Simulation summary

| Formula | Space group | System | Method | Remark | Result |
|---|---|---|---|---|---|
| YIn₃ in contact with silicon(110) | - | - | r²SCAN | - | interfacial energy 0.73 J m⁻² |
| Cr₃RhAs₄ | P2/m | - | r2SCAN+SOC | - | orbital moment μL of Rh for spins parallel to [−0.47 0 1] 0.012 μ_B; m_orb(Rh) for M ∥ b 0.012 μ_B |
| zinc-blende InP | F-43m | Siᵢ center | HSE | - | transition level (+2/0) above Ev 1.26 eV; transition level (+2/0) below Ec 0.16 eV |
| Rh6PdPt | P4/mmm | - | r²SCAN | - | main component Vzz of the EFG tensor at Pt 0.95 ×10²¹ V/m²; EFG asymmetry parameter η at the Pt site 0.00 |
| Ba₂ZnBi₂(010) (Ibam)/silica(110) (I-42d) interface | - | - | r2SCAN+rVV10 | - | work of separation (WoS) 0.55 J m⁻²; interfacial dipole shift -0.95 eV |
| Ti8C4N | R-3m | - | r²SCAN | - | ħω of the lowest plasmon 17.14 eV; hyperbolic spectral bandwidth Δ(ħω) 0.00 eV |
| Ba3MgSi2O8 | P-3 | at 300 K | r²SCAN | - | percent 4-phonon contribution to τ⁻¹ of heat-carrying phonons 19 |
| Ba₈ZnN₂ | C2/m | - | r2SCAN+rVV10 | - | N quadrupolar coupling constant CQ (absolute value) 0.076 MHz; highest NQR transition frequency for N 0.062 MHz |
| Ag6SbAsS6 | R3 | - | r²SCAN | - | square root of the c-axis mean-square displacement (MSD) of S at 298 K 0.176 Å; u_rms,⊥c(S, 298 K) 0.141 Å |
| Na₃Ca₂TaO₆ | Fddd | p-type transport | r2SCAN+SOC | - | max. power factor/τ (T = 900 K) 18 ×10¹⁰ W/(m K² s) |
| Co₂ZnSi | Fm-3m | - | r2SCAN+SOC | - | orbital contribution to the Co magnetic moment with spins oriented along the c axis 0.020 μ_B; μ_orb of Co (spins ∥ a) 0.024 μ_B |
| Hf₂IrCu | P4/mmm | - | r²SCAN | - | Ir quadrupolar coupling constant CQ (absolute value) 347 MHz; highest NQR transition frequency for Ir 173 MHz |
| BaMg₂Bi₂(0001) (P-3m1)/aluminum antimonide (110) (F-43m) heterojunction | - | - | r2SCAN+rVV10 with HSE06 band edges | this method missed its lab check | VBO (BaMg₂Bi₂ − AlSb) 0.58 eV |
| iridarsenite (IrAs₂) | - | r2SCAN-optimized structure | G0W0 from PBE | - | theoretical lowest direct bandgap 1.24 eV |
| CrPd14Au | P4/mmm | - | r²SCAN | - | Au quadrupolar coupling constant CQ (absolute value) 33.1 MHz; highest NQR transition frequency for Au 16.6 MHz |
| RbYO₂ | R-3m | Rbᵢ center, growth conditions giving the lowest defect formation energy | r2SCAN with HSE06 band edges | further charges may be stable | defect formation energy E^f for a mid-gap Fermi level 3.50 eV |